When Ga<sub>2</sub>LiNaTe<sub>4</sub> in I-4, no. 82 is calculated with PBEsol, the calculated band gap is 1.61 eV. We ran r2SCAN+rVV10 on WGeC<sub>2</sub> in P3m1, no. 156 and found that its calculated band gap is 0.00 eV.